DFT results

[TASK] a Si vacancy near the interface of SiO2 on relaxed Si0.5Ge0.5(001), 8.9 Å into the Si0.5Ge0.5 from interface 2, at a site bonded to 2 Ge + 2 Si (remark: one site in one model; one charge is only metastable; a nearby site is lower; a lower state of another sort isn't counted; the same calculation in HSE06 missed its lab check): transition level above valence band of Si0.5Ge0.5 (-2/-3) = 1.16 eV, transition level above valence band of Si0.5Ge0.5 (-3/-4) = 1.33 eV